{"compound": "AlW3", "space_group": "Immm", "system": "uniaxial [001] strain of +3.6%, laterally clamped", "method": "DFT (PBE)", "average distance from each atom to its closest neighbor [Å]": 2.725, "shortest Al–neighbor distance in the first coordination shell [Å]": 2.744, "longest Al–X distance (X = first-shell neighbor) [Å]": 3.209}